{"formula": "InTaOBr4", "sg": "C2", "case": "two-dimensional (2D) nanosheet, 2 ML", "xc": "rVV10", "ionization energy [eV]": 6.2}
{"formula": "MgBeSn2As4", "sg": "I-4", "case": "(100) surface plane, film 5.8 angstroms in thickness", "xc": "HSE06", "ionization energy [eV]": 5.0}
{"formula": "Ba5Sb4", "sg": "Cmce", "case": "(001) surface plane, film 13.5 angstroms in thickness", "xc": "r²SCAN", "ionization energy [eV]": 2.6}
{"formula": "Na2ZnSiSe4", "sg": "I-4", "case": "(100) surface plane, film 10.0 angstroms in thickness", "xc": "HISS", "ionization energy [eV]": 6.7}